## zinc-blende GaAs, As-site C adjacent to a Ga-on-As antisite, charge 0, spin 1/2, about Cs symmetry, nucleus: As with 4 Ga at 2.45 to 2.47 Å, 4.02 Å from the atom with the most spin, mean of 2 alike
PBEsol on HSE06 geometries results
remark: probably depends on the cell's size; the isotropic part lacks core polarization; in a test radical the isotropic part was over 25% off the all-electron value
A_iso(⁷⁵As): 26.8 MHz
b(⁷⁵As) (anisotropic hf term, A∥ = a + 2b): 21.7 MHz